Simulation summary

Task: estimate the r²SCAN+SOC result for tetradymite-type Sb₂SeTe₂.
Answer: spin splitting ΔE_VB 0.00 meV, coefficient α of the SOC-induced valence-band spin splitting 0.00 eV Å, conduction band spin-splitting energy 0.00 meV and conduction-band spin-splitting coefficient α 0.00 eV Å

Task: estimate the r2SCAN meta-GGA result for tetragonal intermetallic V₂Cr₃ (space group I4/mmm).
Answer: imaginary part of the interband dielectric function at 3 eV 32 and imaginary part of the interband dielectric function at 5 eV 9.4

Q: What does r2SCAN meta-GGA give for rhombohedral sodium strontium osmium oxide NaSr₃OsO₆ (space group R3̄c)?
A: The electron DOS mass m_de is 8.3 m_e, the CB effective density of states at 300 K is 6e+20 cm^-3, the energy difference from the first conduction band to the next with the same spin is 0.00 eV, the valence-band hole effective mass is 8.6 m_e, the hole DOS mass m_dh is 15 m_e and the effective valence band density of states (300 K) is 1.4e+21 cm^-3.

Task: estimate the r2SCAN meta-GGA result for tetragonal strontium iridium arsenide SrIr₂As₂ (space group I4/mmm).
Answer: R(450 nm) 37 %, R(550 nm) 39 %, R(633 nm) 45 % and R(650 nm) 45 %

Task: estimate the r2SCAN meta-GGA result for tetragonal intermetallic Sc₄RhIn₃ (space group P4/mmm).
Answer: log-log slope of magnetic moment versus volume 0.64 and bulk modulus of elasticity 81.7 GPa

Q: What does r²SCAN+rVV10 give for Cs2Mg3Br8 (space group C2/m)?
A: The electron DOS mass m_de is 0.39 m_e, the CB effective density of states at 300 K is 6.2e+18 cm^-3, the ΔE to next CB is 1.41 eV, the valence-band hole effective mass is 3.2 m_e, the hole DOS mass m_dh is 5.4 m_e and the effective valence band density of states (300 K) is 3.2e+20 cm^-3.

Q: What does r2SCAN meta-GGA give for Mg3CuAu2 (space group Cmmm) (remark: metallic, and in good metals electrons carry most of the heat)?
A: The Pugh's ratio B/G is 2.48, the v_l is 3.90 km s⁻¹, the shear-wave speed c_s is 2.00 km s⁻¹, the mean acoustic wave velocity is 2.24 km s⁻¹, the Debye temperature (Θ_D) is 260 K and the lower limit of lattice thermal conductivity is 0.67 W m-1 K-1.

Q: What does r²SCAN+rVV10 give for orthorhombic BaIO₂Sb (space group Cmcm)?
A: The EFG tensor eigenvalue V_zz for I is 8.18 ×10²¹ V/m², the (V_xx − V_yy)/V_zz at the I site is 0.28, the unsigned quadrupole coupling constant (QCC) of I is 136 MHz and the position of the highest-frequency peak in the iodine NQR spectrum is 40.2 MHz.

Q: What does r2SCAN meta-GGA give for monoclinic hafnium palladium antimonide Hf₂PdSb (space group P2₁/m)?
A: The lightness (L*) is 71, the CIE 1976 a* coordinate is 2, the b* is 1 and the CIELAB chroma C* is 2.

Q: What does r2SCAN meta-GGA give for orthorhombic calcium yttrium copper silicide CaYCuSi₃ (space group Fmmm)?
A: The bulk modulus is 89 GPa.

Q: What does r²SCAN+U give for NiMnO2(OH) (space group Cmc21)?
A: The electron effective mass along a is 0.87 m_e, the electron effective mass along b is 3.5 m_e and the conduction-band effective mass along c is 7.4 m_e.

Task: estimate the r²SCAN+rVV10 result for tetragonal tantalum telluride Ta₃Te₂ (space group I4/mmm).
Answer: modulus of rigidity 32.5 GPa, E 84.4 GPa, Poisson's ratio 0.30, ρ_calc 11.9 g/cc, bulk modulus of elasticity 54.7 GPa and universal anisotropy index A^U 6.7